Calculated properties

triclinic bismuth tantalum oxide (BiTaO4) (space group P-1), Nb_Bi center (site 1 of 2), substitution level 1/4 by GGA-PBEsol → substitution energy -0.94 eV
orthorhombic PbClBr (space group Pnma), Sn_Pb center, substitution level 1/8 by HSE → substitution energy 0.64 eV
thortveitite-type Ca2As2O7, H_O center (site 1 of 3), substitution level 1/21 by r2SCAN+D3(BJ) (remark: doubtful: the cell's symmetry or starting geometry may have kept it from a lower structure) → substitution energy 3.55 eV
monoclinic AuBaSbTe3 (space group P21/m), As_Te center (next to 1 Au and 2 Sb), substitution level 1/12 by GGA-PBEsol → substitution energy 0.72 eV